| Crystal | Symmetry | Case | Method | Remark | Result |
|---|---|---|---|---|---|
| Al2O3 on cation-terminated In0.5Ga0.5As(001) | - | Ga atom (bonded to 3 As at 2.38 to 2.45 Å; 3.1 Å from the defect's centre; 3.1 Å into the In0.5Ga0.5As from the interface) at an As vacancy (charge +1; 4.8 Å into the In0.5Ga0.5As from the interface) in a stack | HSE06 ΔSCF | atoms' shifts narrowly missed their lab check; one small model of the interface; the alloy is an ordered stand-in | Ga 2p core-level shift relative to the same atom in the defect-free structure 0.73 eV |
| Ir | - | V_Ir-mediated Co_Ir diffusion, path: the lowest for long-range travel | GGA-PBEsol | it may have changed its form; this method missed its lab check | activation energy for migration in the most favorable orientation, (111) biaxial strain of -2% 2.399 eV; activation energy for migration in the most favorable orientation, (111) biaxial strain of +2% 2.052 eV |
| two-atom system of uncharged S and I in free space | - | state: lowest found, energy reference: free atoms | scalar-relativistic r2SCAN | not checked against measurements | pair potential V(r) at r = 1.2 Å 71.31 eV; pair potential V(r) at r = 1.3 Å 47.33 eV; pair potential V(r) at r = 1.4 Å 30.44 eV; pair potential V(r) at r = 1.5 Å 18.76 eV; pair potential V(r) at r = 1.6 Å 10.85 eV; pair potential V(r) at r = 1.8 Å 2.158 eV |
| cubic BAs | F4̄3m | B-site Sb (SbB), charge state +2, free-carrier scattering neglected | PBEsol (partly with r2SCAN force constants) + T-matrix and Boltzmann transport | the same calculation in r2SCAN missed its lab check on dopants that give free carriers; from a small supercell, whose images affect the defect strongly | lattice contribution to the thermal conductivity at 300 K with 1 × 10¹⁷ defects per cm³ 1230 W/(m K); k_L (300 K, defect conc. 1e18 cm⁻³) 1070 W/(m K); lattice thermal conductivity at 300 K for a defect concentration of 1 × 10¹⁹ cm⁻³ 526 W/(m K); κ_ph (T = 300 K, N_def = 1 × 10²⁰ cm⁻³) 144 W/(m K); κ_L at 300 K with 1 × 10²¹ defects/cm³ 42.4 W/(m K) |
| Ta substituting for one Si atom at a depth of 0.5 Å in Si-terminated tetragonal WSi₂(112) | - | - | BEEF-vdW on rescaled rev-vdW-DF2 geometries | the same calculation in rev-vdW-DF2 missed its lab check on pure metals | ΔE_sub (Ta from Ta(s), Si to Si(s)) 1.16 eV; segregation energy E_seg with respect to the same type of site at a depth of 4.4 Å (negative if this site is favoured) -0.41 eV |
| AlCl₃ on hydroxylated β-Ga₂O₃(010) with 5.8 nm⁻² terminal and 5.8 nm⁻² bridging OH | - | associative (non-dissociative) adsorption at 0.73 nm⁻² | HSE06-D3//r2SCAN+rVV10 | not checked against measurements; at best metastable, as a reacted form is lower in r2SCAN+rVV10 | adsorption energy per half Al₂Cl₆ molecule consumed, free Al₂Cl₆ as reference -1.92 eV |
| a-Si₃N₄ with 4.3 NH₂/nm² and 4.3 NH/nm² | - | (2,4-dimethylpentadienyl)(ethylcyclopentadienyl)ruthenium adsorbed on a full inhibitor layer of butanal (bound by butanal → C4H8O*; 0.9 per nm²), 1.16 nm² periodic slab model | r2SCAN+rVV10 | not checked against measurements; crowded by its periodic images; one patch of a glass that a learned potential made; the slab has a lower form | adsorption energy for molecular (undissociated) adsorption, negative if favorable -1.04 eV |
| amorphous InGaZnO₄ cooled from the melt at 3 K/ps | - | O atom (bonded to 1 In and 2 Ga; to 2 In and 1 Ga without the defect; 1.85 Å from the defect) at an O vacancy holding one H (charge +1; as H on metal; the missing O was bonded to 1 In and 2 Ga; nearest metals Ga at 1.5 Å, Ga at 2.0 Å, In at 2.5 Å, In at 3.2 Å and Ga at 3.6 Å) | r²SCAN | not checked against measurements; a learned potential made the glass; includes a lasting rearrangement of the glass; without the cell's charged background, about 0.2 eV higher per unit of positive charge; with the core hole its sign may differ | O 1s XPS binding energy shift (initial-state approximation) referenced to the mean of all O sites in the defect-free film 0.10 eV; defect-induced initial-state shift in the O 1s binding energy of the same atom 0.54 eV |